Compound  Symmetry  System  Theory  Remark  Result
MgO  Fm-3m  Ga-Sc pair (GaMg–ScMg), charge -1, spin 1/2, about C2v symmetry, nucleus: O with 5 Mg at 2.07 to 2.12 Å and 1 Sc at 2.32 Å, 2.32 Å from the atom with the most spin, mean of 2 alike  DD-PBE0 on HSE06 geometries  -  isotropic ¹⁷O HFCC 1.08 MHz; ¹⁷O anisotropic HFCC A_aniso (A∥ = A_iso + 2A_aniso) -0.85 MHz; ¹⁷O nuclear quadrupole coupling e²Qq/h 0.37 MHz; Voronoi atomic spin population ρ 0.010 electrons
penetration of atomic chlorine into the scandium-terminated (010) surface of ScSi  -  axes c < a < b, 1.7 Cl atoms/nm², from its most stable site on the surface to that 2.15 to 4.3 Å deep  r2SCAN+rVV10 on rescaled rev-vdW-DF2 geometries  not checked against measurements; the saddle leads to a state with a displaced host atom  zero-point-exclusive overall barrier height 6.15 eV
monoclinic HfO2  -  Al-W pair (AlHf–WHf), charge -2, spin 3/2, about C1 symmetry, nucleus: W with 6 O at 2.02 to 2.23 Å, part of the defect and with the most spin  HSE06  transition-metal guests' couplings missed their lab check; much of the isotropic part may be the PAW potential's error; the PAW potential made test molecules' isotropic parts too large; the orbital term is left out, and may be large; the isotropic part lacks core polarization; in a test radical the isotropic part was over 25% off the all-electron value  tungsten-183 isotropic HFCC -167 MHz
ordered Mg0.5Zn0.5Se  P-4m2  Mg-site Pt (PtMg), ordered alloy  DD-RSH-CAM  -  emission FWHM at 300 K for hole capture in charge state -1 0.52 eV
pristine Cu(111)  -  N atom (bonded to 2 C and Ge; N-C 1.47 to 1.48 Å, N-Ge 1.89 Å) of intact adsorbed Ge(NMe2)4, θ = 1.14 nm⁻²  RPBE ΔSCF on r2SCAN+rVV10 geometries  not checked against measurements; the hole is probably overscreened in this small cell  core-level N 1s binding-energy shift (relative to N bonded to 2 C and Ge in gaseous Ge(NMe2)4, after adding the adsorbate-free surface's work function) 0.35 eV
interstitial H near the interface of amorphous HfO2 on monolayer WSe2  -  4.0 Å into the amorphous HfO2 from interface 1, bonded to 1 O at charge +1, bonded to 2 Hf at charge -1  TASK  one site in one model; the same calculation in HSE06 missed its lab check  defect level (+1/-1) above the valence band edge of monolayer WSe2 0.92 eV
amorphous mixed oxide of indium, gallium and zinc in the atomic proportions 5:1:6  -  O atom (neighbours Ga at 1.86 Å (which has 3 O), Zn at 1.96 Å (4 O), Zn at 2.02 Å (5 O), Zn at 2.03 Å (5 O); 2.9 Å from the defect) at an O vacancy (charge 0; the missing O was bonded to 1 In, 1 Ga and 2 Zn; nearest metals Ga at 1.4 Å, Zn at 1.6 Å, Zn at 1.7 Å, In at 2.7 Å and Zn at 3.3 Å)  r2SCAN  not checked against measurements; a learned potential made the glass; with the core hole its sign may differ  ΔEB(O 1s, initial state) with respect to the pristine-film O average 0.43 eV; O 1s BE shift (initial state only, same atom, defective minus pristine) -0.15 eV
theta-Al2O3  -  Mg-N pair (MgAl–NO), minimum-energy configuration at every charge state  HSE06  the supercell may bias an open shell's anisotropy; its two charges lie on unlike sites or axes; a charge isn't stable at this strain; not checked against measurements  ε(+1/0) − E_VBM at -2% biaxial (001) strain 1.965 eV
α-quartz GeO2  P3_121  Al-vacancy pair (AlGe–VO), charge 0, spin 1/2, about C1 symmetry, nucleus: O with 2 Ge at 1.74 to 1.75 Å, 3.32 Å from the atom with the most spin  HSE06  -  ¹⁷O HFC principal value Aii (lowest in magnitude) -6.43 MHz; intermediate-magnitude principal value of the ¹⁷O hyperfine tensor -6.45 MHz; principal component of A(¹⁷O) with the largest absolute value -9.23 MHz; core-polarization contribution to the ¹⁷O isotropic hyperfine coupling constant 0.45 MHz
diamond cubic Si  Fd-3m  Se-H pair (Se_Si–H_i), charge 0, spin 1/2, about C3v symmetry, nucleus: Si with 1 H at 1.53 Å and 3 Si at 2.33 Å, 4.59 Å from the atom with the most spin  PBEsol on HSE06 geometries  the cell is far too small for this state; the isotropic part lacks core polarization  isotropic HFCC of ²⁹Si -32.6 MHz; anisotropic part b of the silicon-29 hyperfine interaction (where A∥ = a + 2b) -0.20 MHz
the gas-phase dissociative ionization e⁻ + GeF(hmds) → Ge(hmds) + F⁺ + 2 e⁻  -  hmds: bis(trimethylsilyl)amido  B2GP-PLYP-D3(BJ)//ωB97X-D3(BJ)  not checked against measurements  0 K thermochemical threshold energy 22.90 eV
4H-CSi  P6_3mc  Al-B pair (AlSi–BC), 4H, charge state -1, S = 1/2, hexagonal Si and quasi-cubic C sites, approximately Cs symmetry  HSE06  -  combined contribution of all aluminum atoms to the net spin magnetisation 0.15 electrons; combined contribution of all boron atoms to the net spin magnetisation 0.47 electrons; combined contribution of all carbon atoms to the net spin magnetisation 0.30 electrons; combined contribution of all silicon atoms to the net spin magnetisation 0.08 electrons